Computed values

When NbTiBiO₆ (No. 33) is calculated with r2SCAN, the G-modulus is 78 GPa and the E is 196 GPa.

When SrZn2O3 (Cmc21) is calculated with HSE06, the min[E_CB2(k) − E_CB1(k)] for k near the CBM (HSE06, up to 5 eV) is 2.70 eV.

When alpha-Al₄SiC₄ is calculated with a calculation of effective masses (r²SCAN on HSE06's structure, without spin-orbit coupling), the vertical energy spacing from the valence band edge to the next band below is 0.00 eV.

We ran r2SCAN on PdScBC (No. 129) and found that its crystallographic density Dx is 5.84 g cm⁻³, its energy relative to competing phases is 174 meV per atom, its cohesive energy per atom is 6.01 eV atom⁻¹ and its DOS(EF) is 0.21 per eV per atom.

We ran r2SCAN on Zr3Co4Ge2Si2 (Immm) and found that its incompressibility is 162 GPa.

We ran r2SCAN on the (100) surface of Mn5O8 (C2/m) and found that its IP is 4.36 eV.

We ran HSE06, on the structure from r²SCAN+rVV10, of the electrons alone, at long wavelengths on AlKTe₂ (No. 140) and found that its birefringence Δn calculated with HSE06 is 0.281 and its n_HSE06 is 2.388.

We ran r²SCAN+U with independent particles and r²SCAN+U's gap on Cu₅O₁₀As₂ (No. 2) and found that its difference in optical absorption threshold between polarizations is 0.08 eV, its high-frequency dielectric constant ε∞ in the independent-particle approximation is 4.53, its α(589 nm) is 2.65 per μm and its theoretical maximum solar cell efficiency for a film 30 nm thick is 7.08 %.

When the (011) surface of Zn(IO3)2·H2O (P21/c) is calculated with r2SCAN, the surface energy σ is 0.25 J m⁻².

When Nb3P (I-4) is calculated with r2SCAN, the minimum over directions of the phonon-limited resistivity ρ at room temperature (r2SCAN, with SOC correction if any) is 232.31 micro-ohm cm.

When Sr2CuFeO3S (P4/nmm) is calculated with r2SCAN, the E_f is -2.11 eV atom⁻¹.

When SnP₂Se₃S₃ (No. 146) is calculated with perturbation theory (r²SCAN), the high-frequency dielectric constant ε∞ used in the AMSET calculation is 7.4.

We ran r2SCAN on Mg₃LaSi₈ (No. 115) and found that its average volume per atom is 20.0 Å3/atom.

We ran r2SCAN on PtHf₃C (No. 63) and found that its crystallographic density Dx is 14.51 g cm⁻³, its energy relative to competing phases is -23 meV per atom, its cohesive energy per atom is 7.46 eV atom⁻¹ and its DOS(EF) is 0.47 per eV per atom.

When ferroelectric lithium tantalate (No. 161) is calculated with r2SCAN, the crystallographic density Dx is 7.45 g cm⁻³, the energy relative to competing phases is -38 meV per atom and the cohesive energy per atom is 6.56 eV atom⁻¹. Experiment gives it a density of 7.45 g/cm³ (3m, single crystal).

When YKGe₂O₆ (No. 15) is calculated with r2SCAN, the calculated Kane energy at the minimum direct band gap is 0.31 eV.

When the (11-20) surface of KZnSb (P63/mmc) is calculated with r2SCAN, the surface energy σ is 0.47 J m⁻².

When the (1 0 1) NiFe₂B surface (No. 62) is calculated with r2SCAN, the work function is 4.55 eV.

When GeAsN₃ (No. 4) is calculated with HSE06, the calculated minimum vertical gap between the valence and conduction bands is 4.11 eV.

We ran r²SCAN, for the best-conducting or the mean polarisation on Ni₂CoSc₄ (No. 166) (remark: above a zero of ε1 at 1.96 eV that is too damped to count) and found that its lowest plasmon energy ħω_p (highest-conductivity or averaged polarization) is 13.08 eV.

When ZrSe₂O₈ (No. 62) is calculated with r2SCAN, the crystallographic density Dx is 4.32 g cm⁻³, the energy relative to competing phases is 31 meV per atom and the cohesive energy per atom is 4.48 eV atom⁻¹.

We ran r²SCAN's bands fitted to HSE06's (with spin-orbit coupling) on ZnSnSbP (Cc) and found that its electronic band gap used (HSE06 hybrid functional, spin-orbit effects included) is 0.91 eV.

We ran r²SCAN+rVV10 on Ta₂KSe₄ (No. 6) and found that its highest magnetic moment on any atom is 0.19 Bohr magnetons, its magnetization is 0.00 T, its Fermi-level spin polarization magnitude is 0.00 % and its magnetic energy difference ΔE = E_other − EFM (lowest-energy other order) is -7 meV per magnetic atom.

We ran r2SCAN on the (0001) CuNi₇Co₄ surface (No. 164) and found that its surface energy σ is 1.69 J m⁻².